DFT results

With rev-vdW-DF2, we obtain for CH3 adsorbed on Al-terminated NiAl(100) a shortest bond from adsorbate C to surface Al of 2.00 Å and a C-H bond length within the adsorbate of 1.10 Å. With rev-vdW-DF2, we obtain for adsorbed CHCHCHCC on Al-terminated Ni2Al3(10-11) a shortest bond from adsorbate C to surface Al of 1.98 Å, a longest C-C bond length within the adsorbate of 1.44 Å and a C-H bond length within the adsorbate of 1.10 Å.